Calculated properties

* CuGa2PS2 (I-4m2, No. 119): MACE-MPA-0 (machine-learned potential) Hill-averaged shear modulus GH 31.22 GPa, Hill-averaged Young's modulus 81.84 GPa, C11 131.4 GPa, C12 33.13 GPa, C13 58.50 GPa, C33 88.46 GPa